[HSE] O vacancy with added 2 H near the interface of amorphous SiO2 on amorphous InGaZnO4 (model 2), distance from interface 2 into the amorphous InGaZnO4: 1.3 Å (remark: one site in one model; one charge is only metastable; the passivant doesn't stay bonded at the defect; this method missed its lab check): +2/+1 trap level above the valence band edge of amorphous InGaZnO4 = 4.70 eV
[HSE06 on r2SCAN geometries] amorphous indium gallium oxide with an atomic In:Ga ratio of 1:5, H atom (of a hydroxyl; nearest O at 0.982 and 1.78 Å; its O has Ga at 1.86 Å (which has 4 O), Ga at 1.96 Å (5 O)) at interstitial H (charge +1; as a hydroxyl; nearest metals Ga at 2.3 Å, Ga at 2.4 Å, Ga at 2.5 Å, Ga at 2.8 Å and Ga at 3.4 Å) (remark: such values missed their lab check, which had only other elements; a learned potential made the glass; includes a lasting rearrangement of the glass): electric quadrupole coupling constant C_Q of the ²H nucleus = 0.238 MHz, ηQ = 0.16
[a collision-limit estimate on r2SCAN-D4//PBE0-D3(BJ)] gas-phase reaction AsH2(NEt2) → AsH2 + NEt2 (remark: not checked against measurements): log10 k∞ (s⁻¹), upper bound, 200 °C = -2.4, log10 k∞ (s⁻¹), upper bound, 300 °C = 1.2, log10 k∞ (s⁻¹), upper bound, 400 °C = 3.8
[ωB97M-V] gas-phase reaction AsH2(iPr) → AsH + C3H8 (remark: not checked against measurements; the products need a change of spin): one-step activation enthalpy at 298 K = 197.8 kJ/mol, activation Gibbs energy ΔG‡ at 298 K and 1 bar for a single step = 199 kJ/mol, activation Gibbs energy ΔG‡ at 500 K and 1 bar for a single step = 200 kJ/mol, activation Gibbs energy ΔG‡ at 700 K and 1 bar for a single step = 201 kJ/mol, single-step entropy of the transition state relative to the reactants at 298 K and 1 bar = -3 J/(mol K)
[PBEsol ΔSCF on r2SCAN+rVV10 geometries] OH-terminated amorphous Al2O3 (7.2 OH nm⁻²), S atom (in a molecule with no bond to the surface; bonded to H and C) of intact adsorbed PhSH, surface coverage 0.90 nm⁻² (remark: its lab check passed, but had no case like this; one small patch, and a learned potential made the glass; the surface is metastable, as it has a lower form): S 2p3/2 binding energy (referenced to the vacuum level of the adsorbate-free surface, calibrated to one measured line) = 169.45 eV
[HSE06 on r2SCAN+rVV10 geometries] ZnO:Be (4.17 cat%), layered hexagonal structure with the layers fixed flat, unstressed, disorder represented by a single Zn46Be2O48 quasirandom cell (remark: not checked against measurements): VBM relative to wurtzite, aligned at the anions = -0.14 eV, LUMO level relative to the wurtzite phase's LUMO, aligned at the anions = 0.03 eV
[r2SCAN-D4//PBE0-D3(BJ)] gas-phase reaction Si(nPr)Cl3 + H2O → SiCl3(OH) + C3H8 (remark: not checked against measurements; the barrier from the reactants' complex may be much higher): HTS − ΣH(separated reactants) at 298 K, one step = 172.6 kJ/mol
[HSE] quartz (SiO2) in P3_221, #154, pair made of F at the O position and Ge at the Si position, charge 0, spin 1/2, about C1 symmetry, nucleus: Si with 4 O at 1.61 to 1.62 Å, 2.98 Å from the atom with the most spin: net spin within the atom's Voronoi cell = 0.002 electrons, atomic d spin population ρd (PAW sphere) = 0.001 electrons
[RPBE//rev-vdW-DF2] TaF2 adsorbate on Al3Ta(110), Al-terminated (remark: the same calculation in rev-vdW-DF2 missed its lab check): formation energy E_f with respect to solid tantalum and gaseous HF and H2 = -1.86 eV
[CCSD(T)//ωB97X-D3(BJ)] the gas-phase dissociative electron attachment e⁻ + GeMe2Br → GeMe2 + Br⁻ (remark: not checked against measurements; a structure keeps a stray imaginary mode): Eth (thermochemical, 0 K) = -0.76 eV
[HSE06 on r2SCAN geometries] amorphous In-Ga-Zn oxide (In:Ga:Zn = 2:1:2), In atom (neighbours O at 2.05, 2.16, 2.16, 2.18 and 2.39 Å; nearest metal Zn at 3.05 Å; 2.12 Å from the defect) at an O vacancy (charge +1; the missing O was bonded to 2 In and 1 Ga; nearest metals In at 1.7 Å, In at 2.1 Å, Ga at 2.1 Å, Ga at 3.2 Å and Zn at 3.4 Å) (remark: not checked against measurements; a learned potential made the glass; it may ionize in a larger cell; this method's Ga and In couplings were 30 to 70% too small in two measured radicals; the isotropic part lacks core polarization; this form is never the stable one in HSE06): isotropic ¹¹⁵In HFCC = 823 MHz, ¹¹⁵In hyperfine interaction along the principal axis of weakest coupling = 779 MHz, A_mid(¹¹⁵In) (hyperfine principal value of intermediate magnitude) = 784 MHz, principal ¹¹⁵In hyperfine coupling constant of greatest magnitude = 905 MHz
[r²SCAN] amorphous InGaZnO4 quenched at 3 K/ps, Zn atom (bonded to 4 O; 3.08 Å from the defect) at an O vacancy holding one H (charge +1; as H on metal; the missing O was bonded to 1 Ga and 3 Zn; nearest metals Ga at 1.8 Å, Zn at 1.9 Å, Zn at 2.9 Å, Zn at 3.1 Å and Ga at 3.3 Å) (remark: such values missed their lab check; a learned potential made the glass; includes a lasting rearrangement of the glass): ⁶⁷Zn quadrupole coupling constant (C_Q) = -22.2 MHz, ηQ = 0.63